Simulation summary

gas-phase reaction Ru(chd)(CO)2 + Si(NH2)(OSiH3)3 → RuH(NHSi(OSiH3)3)(chd)(CO)2, second reactant: a molecular model of an amino group on oxide; surface modeled: silicon oxynitride; chd: 1,3-cyclohexadiene | ωB97M-V//ωB97X-D3(BJ) (remark: not checked against measurements; the pair has a much lower bound form, so the molecule may stay on the site instead; a species has a lower, rearranged form; the path may end in a higher isomer of the product) | ΔH_r(T = 298 K) -10.7 kJ mol⁻¹ | reaction free energy ΔG at 100 °C and 1 bar 72.3 kJ mol⁻¹ | reaction free energy ΔG at 200 °C and 1 bar 95.2 kJ mol⁻¹ | reaction free energy ΔG at 300 °C and 1 bar 117.9 kJ mol⁻¹ | reaction free energy ΔG at 400 °C and 1 bar 140.6 kJ mol⁻¹
amorphous SiO2 with a surface OH density of 4.1 nm⁻², Al atom (bonded to O and 2 C, and to O of the surface) of intact adsorbed AlMe2(OiPr), areal coverage of 0.69 per square nanometer | r2SCAN on r2SCAN+rVV10 geometries (remark: one small patch, and a learned potential made the glass; the surface is metastable, as it has a lower form; at best metastable, as a reacted form is lower) | Bader charge on Al in the ground state 2.35 e | QTAIM charge of Al in the presence of the core hole, including the hole's charge 2.55 e | Bader electrons gained by the adsorbate upon core-hole creation (overestimates the charge transfer) 0.16